Simulation summary

LaLiPo2 in R-3m, temperature: 300
functional: PET-MAD, anharmonic (SCPH), on a structure that the potential relaxed and DFT didn't
minimum static SCPH frequency in the supercell at 300 K with a machine-learning interatomic potential: 10 cm⁻¹
static frequency of the softest cell-doubling mode at 300 K (SCPH, machine-learned potential): 15 cm⁻¹
anharmonicity metric σ_A (MLFF-based SCPH, T = 300 K): 0.40
vibrational free energy at 300 K from SCPH with a machine-learned potential: -70.5 meV atom⁻¹
temperature above which the structure is dynamically stable by SCPH with a machine-learning interatomic potential: 0.0 K

Na3Bi in Fm-3m, temperature: 300
functional: PET-OMAD, anharmonic (SCPH) (on a structure that the potential relaxed and DFT didn't)
minimum static SCPH frequency in the supercell at 300 K with a machine-learning interatomic potential: 19 cm⁻¹
static frequency of the softest cell-doubling mode at 300 K (SCPH, machine-learned potential): 26 cm⁻¹
lowest static optical phonon frequency at Γ, if that mode is polar (SCPH, ML potential, 300 K): 74 cm⁻¹
anharmonicity metric σ_A (MLFF-based SCPH, T = 300 K): 0.36
vibrational free energy at 300 K from SCPH with a machine-learned potential: -63.2 meV atom⁻¹
temperature above which the structure is dynamically stable by SCPH with a machine-learning interatomic potential: 0.0 K

ordered Mg0.5Cd0.5Ni3N in Fm-3m, temperature: 300
functional: PET-OMat, anharmonic (SCPH), on a structure that the potential relaxed and DFT didn't
minimum static SCPH frequency in the supercell at 300 K with a machine-learning interatomic potential: 54 cm⁻¹
static frequency of the softest cell-doubling mode at 300 K (SCPH, machine-learned potential): 77 cm⁻¹
lowest static optical phonon frequency at Γ, if that mode is polar (SCPH, ML potential, 300 K): 79 cm⁻¹
anharmonicity metric σ_A (MLFF-based SCPH, T = 300 K): 0.27
vibrational free energy at 300 K from SCPH with a machine-learned potential: 4.0 meV atom⁻¹
temperature above which the structure is dynamically stable by SCPH with a machine-learning interatomic potential: 0.0 K

AuRb3Ge4 in Pmmn, temperature: 300
functional: PET-OMat, anharmonic (SCPH), on a structure that the potential relaxed and DFT didn't
minimum static SCPH frequency in the supercell at 300 K with a machine-learning interatomic potential: 12 cm⁻¹
static frequency of the softest cell-doubling mode at 300 K (SCPH, machine-learned potential): 12 cm⁻¹
anharmonicity metric σ_A (MLFF-based SCPH, T = 300 K): 0.37
vibrational free energy at 300 K from SCPH with a machine-learned potential: -76.8 meV atom⁻¹
temperature above which the structure is dynamically stable by SCPH with a machine-learning interatomic potential: 0.0 K

SrAlSiH in P3m1, temperature: 300
functional: PET-OMAD, anharmonic (SCPH), on a structure that the potential relaxed and DFT didn't
minimum static SCPH frequency in the supercell at 300 K with a machine-learning interatomic potential: 49 cm⁻¹
static frequency of the softest cell-doubling mode at 300 K (SCPH, machine-learned potential): 88 cm⁻¹
lowest static optical phonon frequency at Γ, if that mode is polar (SCPH, ML potential, 300 K): 152 cm⁻¹
anharmonicity metric σ_A (MLFF-based SCPH, T = 300 K): 0.31
vibrational free energy at 300 K from SCPH with a machine-learned potential: 38.6 meV atom⁻¹
temperature above which the structure is dynamically stable by SCPH with a machine-learning interatomic potential: 0.0 K

Cd4TlP3 in P4/mmm, temperature: 300
functional: PET-OMAD, anharmonic (SCPH) (on a structure that the potential relaxed and DFT didn't)
minimum static SCPH frequency in the supercell at 300 K with a machine-learning interatomic potential: -12 cm⁻¹
static frequency of the softest cell-doubling mode at 300 K (SCPH, machine-learned potential): -12 cm⁻¹
lowest static optical phonon frequency at Γ, if that mode is polar (SCPH, ML potential, 300 K): 14 cm⁻¹
anharmonicity metric σ_A (MLFF-based SCPH, T = 300 K): 0.39
temperature above which the structure is dynamically stable by SCPH with a machine-learning interatomic potential: 840 K

PdOsHf2Sb2 in P-4m2, temperature: 300
functional: PET-OMAD, anharmonic (SCPH), on a structure that the potential relaxed and DFT didn't
minimum static SCPH frequency in the supercell at 300 K with a machine-learning interatomic potential: 45 cm⁻¹
static frequency of the softest cell-doubling mode at 300 K (SCPH, machine-learned potential): 50 cm⁻¹
lowest static optical phonon frequency at Γ, if that mode is polar (SCPH, ML potential, 300 K): 102 cm⁻¹
anharmonicity metric σ_A (MLFF-based SCPH, T = 300 K): 0.16
vibrational free energy at 300 K from SCPH with a machine-learned potential: -35.2 meV atom⁻¹
temperature above which the structure is dynamically stable by SCPH with a machine-learning interatomic potential: 0.0 K

potassium calcium bromide in R-3c, temperature: 300
functional: PET-OMAD, anharmonic (SCPH) (on a structure that the potential relaxed and DFT didn't)
minimum static SCPH frequency in the supercell at 300 K with a machine-learning interatomic potential: -3 cm⁻¹
static frequency of the softest cell-doubling mode at 300 K (SCPH, machine-learned potential): 4 cm⁻¹
anharmonicity metric σ_A (MLFF-based SCPH, T = 300 K): 0.45
vibrational free energy at 300 K from SCPH with a machine-learned potential: -80.2 meV atom⁻¹

Sn3CuSbTe5 in R3m, temperature: 300
functional: PET-OMAD, anharmonic (SCPH) (on a structure that the potential relaxed and DFT didn't)
minimum static SCPH frequency in the supercell at 300 K with a machine-learning interatomic potential: -23 cm⁻¹
static frequency of the softest cell-doubling mode at 300 K (SCPH, machine-learned potential): -23 cm⁻¹
lowest static optical phonon frequency at Γ, if that mode is polar (SCPH, ML potential, 300 K): 28 cm⁻¹
anharmonicity metric σ_A (MLFF-based SCPH, T = 300 K): 0.48

Na2SbAsSe4 in P1, temperature: 300
functional: PET-MAD, anharmonic (SCPH), on a structure that the potential relaxed and DFT didn't
minimum static SCPH frequency in the supercell at 300 K with a machine-learning interatomic potential: 13 cm⁻¹
static frequency of the softest cell-doubling mode at 300 K (SCPH, machine-learned potential): 16 cm⁻¹
lowest static optical phonon frequency at Γ, if that mode is polar (SCPH, ML potential, 300 K): 44 cm⁻¹
anharmonicity score σ^A with quantum zero-point fluctuations at 300 K from SCPH using an MLIP: 0.25
vibrational free energy at 300 K from SCPH with a machine-learned potential: -47.9 meV atom⁻¹
temperature above which the structure is dynamically stable by SCPH with a machine-learning interatomic potential: 0.0 K

CaNiF6 in Fm-3m, temperature: 300
functional: PET-OMat, anharmonic (SCPH) (on a structure that the potential relaxed and DFT didn't)
minimum static SCPH frequency in the supercell at 300 K with a machine-learning interatomic potential: -37 cm⁻¹
static frequency of the softest cell-doubling mode at 300 K (SCPH, machine-learned potential): -36 cm⁻¹
anharmonicity metric σ_A (MLFF-based SCPH, T = 300 K): 0.34
temperature above which the structure is dynamically stable by SCPH with a machine-learning interatomic potential: 1070 K

HgCu2CaCl6 in R-3, temperature: 300
functional: PET-OMAD, anharmonic (SCPH) (on a structure that the potential relaxed and DFT didn't)
minimum static SCPH frequency in the supercell at 300 K with a machine-learning interatomic potential: 20 cm⁻¹
static frequency of the softest cell-doubling mode at 300 K (SCPH, machine-learned potential): 26 cm⁻¹
lowest static optical phonon frequency at Γ, if that mode is polar (SCPH, ML potential, 300 K): 38 cm⁻¹
anharmonicity metric σ_A (MLFF-based SCPH, T = 300 K): 0.42
vibrational free energy at 300 K from SCPH with a machine-learned potential: -48.2 meV atom⁻¹
temperature above which the structure is dynamically stable by SCPH with a machine-learning interatomic potential: 0.0 K

Be4TeO7 in F-43m, temperature: 300
functional: PET-MAD, anharmonic (SCPH), on a structure that the potential relaxed and DFT didn't
minimum static SCPH frequency in the supercell at 300 K with a machine-learning interatomic potential: 123 cm⁻¹
static frequency of the softest cell-doubling mode at 300 K (SCPH, machine-learned potential): 123 cm⁻¹
anharmonicity metric σ_A (MLFF-based SCPH, T = 300 K): 0.21
vibrational free energy at 300 K from SCPH with a machine-learned potential: 92.0 meV atom⁻¹
temperature above which the structure is dynamically stable by SCPH with a machine-learning interatomic potential: 0.0 K

Ca3GeO in P-62c, temperature: 300
functional: PET-OMat, anharmonic (SCPH), on a structure that the potential relaxed and DFT didn't
minimum static SCPH frequency in the supercell at 300 K with a machine-learning interatomic potential: 21 cm⁻¹
static frequency of the softest cell-doubling mode at 300 K (SCPH, machine-learned potential): 33 cm⁻¹
anharmonicity score σ^A with quantum zero-point fluctuations at 300 K from SCPH using an MLIP: 0.24
vibrational free energy at 300 K from SCPH with a machine-learned potential: -13.1 meV atom⁻¹
temperature above which the structure is dynamically stable by SCPH with a machine-learning interatomic potential: 0.0 K

ScTaO4 in I41md, temperature: 300
functional: PET-OMAD, anharmonic (SCPH) (on a structure that the potential relaxed and DFT didn't)
minimum static SCPH frequency in the supercell at 300 K with a machine-learning interatomic potential: 50 cm⁻¹
static frequency of the softest cell-doubling mode at 300 K (SCPH, machine-learned potential): 56 cm⁻¹
lowest static optical phonon frequency at Γ, if that mode is polar (SCPH, ML potential, 300 K): 92 cm⁻¹
anharmonicity metric σ_A (MLFF-based SCPH, T = 300 K): 0.23
vibrational free energy at 300 K from SCPH with a machine-learned potential: 41.6 meV atom⁻¹
temperature above which the structure is dynamically stable by SCPH with a machine-learning interatomic potential: 0.0 K

Cs2PoI6 in Fm-3m, temperature: 300
functional: PET-MAD, anharmonic (SCPH) (on a structure that the potential relaxed and DFT didn't)
minimum static SCPH frequency in the supercell at 300 K with a machine-learning interatomic potential: 14 cm⁻¹
static frequency of the softest cell-doubling mode at 300 K (SCPH, machine-learned potential): 16 cm⁻¹
anharmonicity metric σ_A (MLFF-based SCPH, T = 300 K): 0.32
vibrational free energy at 300 K from SCPH with a machine-learned potential: -109.5 meV atom⁻¹
temperature above which the structure is dynamically stable by SCPH with a machine-learning interatomic potential: 0.0 K

calcite-type gallium orthoborate, temperature: 300
functional: PET-MAD, anharmonic (SCPH), on a structure that the potential relaxed and DFT didn't
minimum static SCPH frequency in the supercell at 300 K with a machine-learning interatomic potential: 104 cm⁻¹
static frequency of the softest cell-doubling mode at 300 K (SCPH, machine-learned potential): 136 cm⁻¹
lowest static optical phonon frequency at Γ, if that mode is polar (SCPH, ML potential, 300 K): 213 cm⁻¹
anharmonicity metric σ_A (MLFF-based SCPH, T = 300 K): 0.21
vibrational free energy at 300 K from SCPH with a machine-learned potential: 86.6 meV atom⁻¹
temperature above which the structure is dynamically stable by SCPH with a machine-learning interatomic potential: 0.0 K

TaTi2O in R-3m, temperature: 300
functional: PET-OMAD, anharmonic (SCPH), on a structure that the potential relaxed and DFT didn't
minimum static SCPH frequency in the supercell at 300 K with a machine-learning interatomic potential: 42 cm⁻¹
static frequency of the softest cell-doubling mode at 300 K (SCPH, machine-learned potential): 42 cm⁻¹
anharmonicity metric σ_A (MLFF-based SCPH, T = 300 K): 0.19
vibrational free energy at 300 K from SCPH with a machine-learned potential: 10.9 meV atom⁻¹
temperature above which the structure is dynamically stable by SCPH with a machine-learning interatomic potential: 0.0 K

Pb2AgSbTe4 in Cmmm, temperature: 300
functional: PET-OMAD, anharmonic (SCPH) (on a structure that the potential relaxed and DFT didn't)
minimum static SCPH frequency in the supercell at 300 K with a machine-learning interatomic potential: -29 cm⁻¹
static frequency of the softest cell-doubling mode at 300 K (SCPH, machine-learned potential): -29 cm⁻¹
lowest static optical phonon frequency at Γ, if that mode is polar (SCPH, ML potential, 300 K): 20 cm⁻¹
anharmonicity metric σ_A (MLFF-based SCPH, T = 300 K): 0.51

BaAg2SiTe4 in I222, temperature: 300
functional: PET-OMAD, anharmonic (SCPH) (on a structure that the potential relaxed and DFT didn't)
minimum static SCPH frequency in the supercell at 300 K with a machine-learning interatomic potential: 14 cm⁻¹
static frequency of the softest cell-doubling mode at 300 K (SCPH, machine-learned potential): 16 cm⁻¹
lowest static optical phonon frequency at Γ, if that mode is polar (SCPH, ML potential, 300 K): 18 cm⁻¹
anharmonicity metric σ_A (MLFF-based SCPH, T = 300 K): 0.38
vibrational free energy at 300 K from SCPH with a machine-learned potential: -69.0 meV atom⁻¹
temperature above which the structure is dynamically stable by SCPH with a machine-learning interatomic potential: 0.0 K

Ca2PtTe in R-3m, temperature: 300
functional: PET-OMat, anharmonic (SCPH), on a structure that the potential relaxed and DFT didn't
minimum static SCPH frequency in the supercell at 300 K with a machine-learning interatomic potential: 12 cm⁻¹
static frequency of the softest cell-doubling mode at 300 K (SCPH, machine-learned potential): 12 cm⁻¹
lowest static optical phonon frequency at Γ, if that mode is polar (SCPH, ML potential, 300 K): 66 cm⁻¹
anharmonicity metric σ_A (MLFF-based SCPH, T = 300 K): 0.29
vibrational free energy at 300 K from SCPH with a machine-learned potential: -59.5 meV atom⁻¹
temperature above which the structure is dynamically stable by SCPH with a machine-learning interatomic potential: 0.0 K

CaAg2O4 in I41/a, temperature: 300
functional: PET-MAD, anharmonic (SCPH), on a structure that the potential relaxed and DFT didn't
minimum static SCPH frequency in the supercell at 300 K with a machine-learning interatomic potential: 82 cm⁻¹
static frequency of the softest cell-doubling mode at 300 K (SCPH, machine-learned potential): 82 cm⁻¹
anharmonicity metric σ_A (MLFF-based SCPH, T = 300 K): 0.19
vibrational free energy at 300 K from SCPH with a machine-learned potential: 33.8 meV atom⁻¹
temperature above which the structure is dynamically stable by SCPH with a machine-learning interatomic potential: 0.0 K

InCuCaP2 in P3m1, temperature: 300
functional: PET-MAD, anharmonic (SCPH), on a structure that the potential relaxed and DFT didn't
minimum static SCPH frequency in the supercell at 300 K with a machine-learning interatomic potential: 23 cm⁻¹
static frequency of the softest cell-doubling mode at 300 K (SCPH, machine-learned potential): 35 cm⁻¹
lowest static optical phonon frequency at Γ, if that mode is polar (SCPH, ML potential, 300 K): 65 cm⁻¹
anharmonicity metric σ_A (MLFF-based SCPH, T = 300 K): 0.23
vibrational free energy at 300 K from SCPH with a machine-learned potential: -14.7 meV atom⁻¹
temperature above which the structure is dynamically stable by SCPH with a machine-learning interatomic potential: 0.0 K

CdK2F4 in I4/mmm, temperature: 300
functional: PET-OMAD, anharmonic (SCPH) (on a structure that the potential relaxed and DFT didn't)
minimum static SCPH frequency in the supercell at 300 K with a machine-learning interatomic potential: -47 cm⁻¹
static frequency of the softest cell-doubling mode at 300 K (SCPH, machine-learned potential): -47 cm⁻¹
lowest static optical phonon frequency at Γ, if that mode is polar (SCPH, ML potential, 300 K): 57 cm⁻¹
anharmonicity metric σ_A (MLFF-based SCPH, T = 300 K): 0.53

ZnMgNF in Imma, temperature: 300
functional: PET-MAD, anharmonic (SCPH), on a structure that the potential relaxed and DFT didn't
minimum static SCPH frequency in the supercell at 300 K with a machine-learning interatomic potential: 59 cm⁻¹
static frequency of the softest cell-doubling mode at 300 K (SCPH, machine-learned potential): 81 cm⁻¹
anharmonicity metric σ_A (MLFF-based SCPH, T = 300 K): 0.25
vibrational free energy at 300 K from SCPH with a machine-learned potential: 27.4 meV atom⁻¹
temperature above which the structure is dynamically stable by SCPH with a machine-learning interatomic potential: 0.0 K

plumbous bromide in P321, temperature: 300
functional: PET-OMAD, anharmonic (SCPH) (on a structure that the potential relaxed and DFT didn't)
minimum static SCPH frequency in the supercell at 300 K with a machine-learning interatomic potential: -22 cm⁻¹
static frequency of the softest cell-doubling mode at 300 K (SCPH, machine-learned potential): -22 cm⁻¹
lowest static optical phonon frequency at Γ, if that mode is polar (SCPH, ML potential, 300 K): -10 cm⁻¹
anharmonicity metric σ_A (MLFF-based SCPH, T = 300 K): 0.67

Ga2SbP in I-42d, temperature: 300
functional: PET-MAD, anharmonic (SCPH), on a structure that the potential relaxed and DFT didn't
minimum static SCPH frequency in the supercell at 300 K with a machine-learning interatomic potential: 42 cm⁻¹
static frequency of the softest cell-doubling mode at 300 K (SCPH, machine-learned potential): 59 cm⁻¹
lowest static optical phonon frequency at Γ, if that mode is polar (SCPH, ML potential, 300 K): 74 cm⁻¹
anharmonicity metric σ_A (MLFF-based SCPH, T = 300 K): 0.18
vibrational free energy at 300 K from SCPH with a machine-learned potential: -15.1 meV atom⁻¹
temperature above which the structure is dynamically stable by SCPH with a machine-learning interatomic potential: 0.0 K

LiRh6SiB3 in P-6m2, temperature: 300
functional: PET-OMAD, anharmonic (SCPH), on a structure that the potential relaxed and DFT didn't
minimum static SCPH frequency in the supercell at 300 K with a machine-learning interatomic potential: 50 cm⁻¹
static frequency of the softest cell-doubling mode at 300 K (SCPH, machine-learned potential): 50 cm⁻¹
anharmonicity metric σ_A (MLFF-based SCPH, T = 300 K): 0.28
vibrational free energy at 300 K from SCPH with a machine-learned potential: 17.4 meV atom⁻¹
temperature above which the structure is dynamically stable by SCPH with a machine-learning interatomic potential: 0.0 K

Ba4BN3H2 in R-3m, temperature: 300
functional: PET-OMat, anharmonic (SCPH), on a structure that the potential relaxed and DFT didn't
minimum static SCPH frequency in the supercell at 300 K with a machine-learning interatomic potential: 12 cm⁻¹
static frequency of the softest cell-doubling mode at 300 K (SCPH, machine-learned potential): 12 cm⁻¹
lowest static optical phonon frequency at Γ, if that mode is polar (SCPH, ML potential, 300 K): 20 cm⁻¹
anharmonicity metric σ_A (MLFF-based SCPH, T = 300 K): 0.26
vibrational free energy at 300 K from SCPH with a machine-learned potential: 10.0 meV atom⁻¹
temperature above which the structure is dynamically stable by SCPH with a machine-learning interatomic potential: 0.0 K

cubic perovskite PdSrH3, temperature: 300
functional: PET-MAD, anharmonic (SCPH), on a structure that the potential relaxed and DFT didn't
minimum static SCPH frequency in the supercell at 300 K with a machine-learning interatomic potential: -323 cm⁻¹
static frequency of the softest cell-doubling mode at 300 K (SCPH, machine-learned potential): -323 cm⁻¹
anharmonicity metric σ_A (MLFF-based SCPH, T = 300 K): 0.65

AgCsCl2 in I-4m2, temperature: 300
functional: PET-OMAD, anharmonic (SCPH) (on a structure that the potential relaxed and DFT didn't)
minimum static SCPH frequency in the supercell at 300 K with a machine-learning interatomic potential: 20 cm⁻¹
static frequency of the softest cell-doubling mode at 300 K (SCPH, machine-learned potential): 28 cm⁻¹
lowest static optical phonon frequency at Γ, if that mode is polar (SCPH, ML potential, 300 K): 42 cm⁻¹
anharmonicity metric σ_A (MLFF-based SCPH, T = 300 K): 0.45
vibrational free energy at 300 K from SCPH with a machine-learned potential: -71.8 meV atom⁻¹
temperature above which the structure is dynamically stable by SCPH with a machine-learning interatomic potential: 0.0 K

BeSrPH in P4/nmm, temperature: 300
functional: PET-OMat, anharmonic (SCPH), on a structure that the potential relaxed and DFT didn't
minimum static SCPH frequency in the supercell at 300 K with a machine-learning interatomic potential: 60 cm⁻¹
static frequency of the softest cell-doubling mode at 300 K (SCPH, machine-learned potential): 60 cm⁻¹
anharmonicity metric σ_A (MLFF-based SCPH, T = 300 K): 0.30
vibrational free energy at 300 K from SCPH with a machine-learned potential: 47.0 meV atom⁻¹
temperature above which the structure is dynamically stable by SCPH with a machine-learning interatomic potential: 0.0 K